Simulation summary

compound, symmetry, case, theory, H adsorption energy (HSE06) [eV]
InTiSeBr5, P2, (001) surface, the study of adsorption in HSE06 (starting from r2SCAN+rVV10's structures), -0.37
La2Pr2O4Se3, Amm2, (100) surface, the study of adsorption in HSE06 (starting from r2SCAN's structures), 0.16